Formula, System, Functional, Remark, ΔBE(Zn 2p) relative to the Zn mean in the defect-free film [eV]
amorphous InGaZnO4 of low density (5.24 g/cm³), "Zn atom (with a share of the trapped electrons; neighbours O at 2.00, 2.07 and 2.14 Å; nearest metal Ga at 2.55 Å; 1.75 Å from the defect) at an O vacancy (charge 0; the missing O was bonded to 1 Ga and 2 Zn; nearest metals Ga at 1.6 Å, Zn at 1.7 Å, Zn at 2.1 Å, Zn at 2.9 Å and Ga at 3.0 Å)", r2SCAN ΔSCF, not checked against measurements; a learned potential made the glass; includes a lasting rearrangement of the glass, -0.01